Formula, Space group, System, Functional, Remark, Result, measured
rhombohedral C1 Cr2, "R-3m, rhombohedral", "(11-20)-oriented surface, 5.5 Å slab", DFT (PBEsol), -, nearest-neighbor distance averaged over all atoms 1.883 Å; vertical distance between the film's topmost and bottommost nuclei 4.284 Å; smallest interatomic separation 1.865 Å, -
monoclinic Al1 N5 Sc2 Y2, "C2/m, monoclinic", -, PET-OMAD-S (machine-learned potential), -, Hill shear modulus 122.2 GPa; VRH Young's modulus 299.6 GPa; Poisson's ratio (Voigt–Reuss–Hill average) 0.226; longitudinal sound speed in the polycrystalline material 8.236 km/s; transverse acoustic velocity v_T in polycrystalline form 4.899 km/s; Debye characteristic temperature from elastic data 707.3 K, -
Hf1 S1 Se1, -, "neutral hafnium vacancy (next to 2 S and 4 Se) in a sheet, 36-atom simulation cell", HISS+SOC, -, ionization potential 6.9 eV, -
rhombohedral Cl12 Ni1 Sc7, "R-3, rhombohedral", "neutral scandium vacancy (next to 5 Cl and 1 Ni), 40-atom simulation cell", DFT (PBEsol), -, total spin moment per cell 1 μB; largest local magnetic moment (spin contribution) 0.209 μB, -
hexagonal Al1 N1 Nb1 Ti1, "P-6m2, hexagonal", "(11-20)-oriented surface, 6.0 Å slab", r2SCAN+SOC, -, density of states N(E) averaged over approximately E_F ± 0.2 eV 0.583 states/eV per atom, -
TiAl3N4, I4/mmm, "(100) surface, 6.2 Å film", HSE03, -, calculated energy band gap 0.0 eV, -
rhombohedral Ni1 O6 Pb1 Sr3, "R-3c, rhombohedral", "substitutional fluorine impurity at the oxygen site, 1/24 substitution", hybrid DFT (HSE06), -, calculated maximum bandgap in the neighbourhood of the Fermi energy 1.177 eV; calculated gap between the highest occupied and lowest unoccupied levels 0.789 eV; total spin moment per cell 9 μB; largest local magnetic moment (spin contribution) 1.704 μB, -
cubic Ag1 Al1 Ba1 H6, "F-43m, cubic", "(110)-oriented surface, 10.8 Å slab", DFT (r2SCAN), -, ionization potential 4.6 eV, -
orthorhombic Ge2 Zn2 Zr1, "Cmcm, orthorhombic", "(001)-oriented surface, 9.5 Å slab", r2SCAN+D3(BJ)-ATM, -, surface energy per unit area 1.5 J/m^2, -
triclinic Ba1 F12 Rh2, "P-1, triclinic", "2D form, thickness 1 layer", r2SCAN+D3(BJ), -, cleaving energy 0.2 J/m^2, -
monoclinic Ag7 In3, "C2/m, monoclinic", -, DFT (r2SCAN), -, a-axis length 15.12 Å; cell length b 4.263 Å; c-axis lattice parameter 5.922 Å; mass density 9.784 g/cm³; nearest-neighbor distance averaged over all atoms 2.913 Å; β (conventional cell) 102.0 deg, -
CaGa2Al2, P4/nmm, -, DFT (r2SCAN), -, a-axis length 4.307 Å; c-axis lattice parameter 10.80 Å; mass density 3.871 g/cm³; nearest-neighbor distance averaged over all atoms 2.689 Å; smallest interatomic separation 2.481 Å, -
orthorhombic Br1 Cs1 I2, "Pnma, orthorhombic", -, DFT (r2SCAN), -, calculated energy band gap 2.2 eV, -
cubic perovskite SrFeO3, "Pm-3m, cubic", "substitutional indium impurity at the iron site, 1/7 substitution", DFT (PBEsol), -, substitution energy 1.1 eV, -
triclinic O8 Se2 Sr1 U1, "P-1, triclinic", "substitutional fluorine impurity at the oxygen site (site 5 of 8), 1/16 substitution", MS1, -, total spin moment per cell 0.999 μB; largest local magnetic moment (spin contribution) 0.412 μB, -
orthorhombic Al6 Ni1 Ru3, "Amm2, orthorhombic", "(010)-oriented surface, 6.5 Å slab", DFT (r2SCAN), -, WF 4.7 eV, -
monoclinic Al2 As1 In3 P4, "C2, monoclinic", -, DFT (r2SCAN), -, enthalpy of formation -0.5 eV atom⁻¹, -
rhombohedral Al2 S3, "R-3, rhombohedral", "neutral aluminum vacancy (site 2 of 3), Al-rich case, periodic cell with 70 atoms", r2SCAN+D3(BJ)-ATM, doubtful: it includes the strain energy of another functional's geometry, E_f 6.9 eV, -
triclinic Pb8 S5 Se5 Sn2, "P-1, triclinic", "neutral tin-on-lead antisite (site 4 of 4), relative to the pure elements, supercell of 40 atoms", optB88-vdW, doubtful: it includes the strain energy of another functional's geometry, E_f 0.2 eV, -
monoclinic Ge1 N8 Si3 Sn2, "Cc, monoclinic", -, DFT (PBEsol), -, bulk modulus B 171 GPa, -
gamma-Ni, -, -, optB88-vdW, -, density of states N(E) averaged over approximately E_F ± 0.4 eV 1.519 states/eV per atom; spin polarisation near the Fermi level -64.14 %; largest local magnetic moment (spin contribution) 0.626 μB, "ordered moment 0.6 μB (fcc, for Ni, 0 K, neutron diffraction)"
KCuS, Pnma, -, PET-OMat-S (machine-learned potential), -, average volume per atom 30 A^3/atom, -
tetragonal Al2 Ca1 Se4, "I422, tetragonal", "(100)-oriented surface, 7.4 Å slab", hybrid DFT (HSE06), -, nearest-neighbor distance averaged over all atoms 2.486 Å; vertical distance between the film's topmost and bottommost nuclei 6.511 Å; smallest interatomic separation 2.378 Å, -
monoclinic Sc2 Se3, "P2_1/m, monoclinic", "(010)-oriented surface, 7.6 Å slab", hybrid DFT (HSE06), -, calculated lowest direct bandgap 2.436 eV, bulk Sc2 Se3 (Fddd): band gap 2.13 eV
hexagonal Ca1 Ge3 V1, "P6_3/mmc, hexagonal", -, DFT (r2SCAN), -, density of states N(E) averaged over approximately E_F ± 0.2 eV 0.380 states/eV per atom, -
monoclinic Ca5 S6 Sr1, "C2/m, monoclinic", "substitutional selenium impurity at the sulfur site (site 1 of 2), 1/18 substitution", DFT (PBEsol), -, substitution energy 0.4 eV, -
orthorhombic I1 Nb1 O2, "Pnma, orthorhombic", "2D form, thickness 1 layer", r2SCAN+D3(BJ), -, calculated energy band gap 1.2 eV, -
monoclinic Cu4 Ni3, "C2/m, monoclinic", "(100)-oriented surface, 16.1 Å slab", r2SCAN+rVV10, -, calculated energy band gap 0.0 eV, -
orthorhombic Mo1 Nb5, "Cmmm, orthorhombic", "(010)-oriented surface, 6.8 Å slab", DFT (PBEsol), -, nearest-neighbor distance averaged over all atoms 2.739 Å; vertical distance between the film's topmost and bottommost nuclei 4.489 Å; smallest interatomic separation 2.711 Å, -
ScRhZn4, F-43m, "neutral B interstitial, 24-atom cell, from the pure elements", TM, doubtful: it includes the strain energy of another functional's geometry, E_f 2.7 eV, -
HfPt2Au, -, "(110) film, about 12 Å thick, with Cu for the outermost Au", mBEEF, -, density of states N(E) averaged over approximately E_F ± 0.2 eV 0.357 states/eV per atom, -
tetragonal Co1 Nd1 Sb2, "P4/nmm, tetragonal", "(100)-oriented surface, 4.3 Å slab", mTASK, -, calculated energy band gap 0.0 eV, -